When a neutral C interstitial in Mo5Cr3N8 in Pmm2 (32-atom cell) is calculated with HSE, the density of states within about 0.4 eV of the Fermi level is 0.330 states/eV per atom.
We ran r²SCAN on a neutral H interstitial in CuSbSnS4 in Imma (28-atom cell) and found that its density of states within about 0.4 eV of the Fermi level is 0.185 states/eV per atom.
We ran r2SCAN+SOC on Ag substituting for Mg (12-fold site) in Mg2Rh in P-62m (1 in 18) and found that its density of states within about 0.4 eV of the Fermi level is 0.352 states/eV per atom.
When Hf substituting for Y in YRh3Cu2 in P6/mmm (1 in 6) is calculated with vdW-DF3-opt2, the density of states within about 0.4 eV of the Fermi level is 0.937 states/eV per atom.
When an iron atom occupying a rhodium lattice site (Fe(Rh)) (10-fold site) in YRh4Ga6 in P-6m2, no. 187 (on 1 of 12 sublattice sites) is calculated with r2SCAN+rVV10, the density of states within about 0.4 eV of the Fermi level is 0.423 states/eV per atom.
When a neutral vacancy on the iridium sublattice (V(Ir)) (site 1 of 3) in Sc3Ir2Co in P-3m1, no. 164 (36-atom supercell) is calculated with r2SCAN+rVV10, the density of states within about 0.4 eV of the Fermi level is 0.455 states/eV per atom, the spin polarisation near the Fermi level is -5.64 %, the net spin moment of the cell is 1.913 μB and the largest spin moment on one atom is 1.247 μB.
We ran r²SCAN on Ti3RuCoCu in P4mm, no. 99 and found that its density of states within about 0.4 eV of the Fermi level is 0.854 states/eV per atom.
We ran r²SCAN on MgScPdNi in F-43m, no. 216 and found that its density of states within about 0.4 eV of the Fermi level is 0.591 states/eV per atom.
When neutral interstitial carbon (C(i)) in WMo8 in I4/mmm, no. 139 (27-atom supercell) is calculated with r²SCAN, the density of states within about 0.4 eV of the Fermi level is 0.622 states/eV per atom.
We ran OFR2 on a neutral vacancy on the oxygen sublattice (V(O)) (next to 1 Fe) in Ba3ScFe2O9 in P-3m1, no. 164 (30-atom supercell) and found that its density of states within about 0.4 eV of the Fermi level is 0.152 states/eV per atom, its spin polarisation near the Fermi level is -13.28 %, its net spin moment of the cell is 15.99 μB and its largest spin moment on one atom is 3.532 μB.
When Mg4Rh2AuCu in R-3m, no. 166 is calculated with HSE, the density of states within about 0.4 eV of the Fermi level is 0.315 states/eV per atom.
When a tin atom occupying a magnesium lattice site (Sn(Mg)) in MgCu3Ga2 in P6_3/mmc, no. 194 (on 1 of 6 sublattice sites) is calculated with r2SCAN+SOC, the density of states within about 0.4 eV of the Fermi level is 0.289 states/eV per atom.
When a neutral Ta vacancy (next to 6 Ge, 7 Ta and 1 V) in Ta9VGe6 in Amm2 (32-atom cell) is calculated with r²SCAN, the density of states within about 0.4 eV of the Fermi level is 0.505 states/eV per atom.
We ran r²SCAN on Y2Ni4ZnAs3 in C222, no. 21 and found that its density of states within about 0.4 eV of the Fermi level is 0.536 states/eV per atom.
We ran GGA-PBEsol on Ca4Cu in P-42_1c, no. 114 and found that its density of states within about 0.4 eV of the Fermi level is 0.979 states/eV per atom, its shear modulus (Hill average) is 8.47 GPa, its Young's modulus (Hill average) is 22.65 GPa, its elastic constant C11 is 48.12 GPa, its elastic constant C12 is 14.17 GPa and its elastic constant C13 is 10.92 GPa.
When an aluminum atom occupying a platinum lattice site (Al(Pt)) in damiaoite (PtIn2) (on 1 of 8 sublattice sites) is calculated with optB88-vdW, the density of states within about 0.4 eV of the Fermi level is 0.389 states/eV per atom.